Crystal  Space group  System  Method  Electron affinity (EA) [eV]  lab value
(111̄)-oriented CuAlTeSe surface  Cc  terminated by Cu over Se, from the bulk band edges  HSE  3.43  -
(101)-oriented LiCa₂InGe₂ surface  Pnma  terminated by Li over LiGe, from the bulk band edges  r²SCAN  2.96  -
(010)-oriented CaLa₂TiO₆ surface  P2₁/c  terminated by O over O and LaO, from the bulk band edges  r²SCAN  2.33  -
(101̄1)-oriented Ba₃O₂S surface  P3̄m1  terminated by a half layer of Ba over O, Ba and S, from the bulk band edges  r²SCAN  1.18  -
(110)-oriented chromium niobate surface  C2/m  terminated by O over O and Cr, from the bulk band edges  HSE  3.54  -
Ba2InNbO6  Fm-3m  (100) surface, ending in O over 2 Ba, from the bulk band edges  r²SCAN  0.16  -
(130)-oriented magnesium ferrite surface  Cmcm  terminated by O over Mg, from the bulk band edges  r2SCAN+U  3.60  -
KPO2NH  R-3  (0001) surface, ending in H (out of KH) over O, N, P, K (out of KH) and O, from the bulk band edges  r²SCAN  0.89  -
(001)-oriented trirutile zinc tantalate surface  -  terminated by a half layer of ZnO₂ over Ta, from the bulk band edges  r²SCAN  3.61  -
(110)-oriented cubic gadolinium oxide surface  -  terminated by Gd₄O₆ over GdO₂, from the bulk band edges  r²SCAN  0.82  Gd2O3 (Ia-3): electron affinity = 2.5 eV
(001)-oriented Ba₃In₂O₅F₂ surface  I4/mmm  terminated by F over Ba, from the bulk band edges  HSE  0.74  -
GaAlO3  R32  (0001) surface, ending in Ga over 3 O, from the bulk band edges  r²SCAN  2.00  -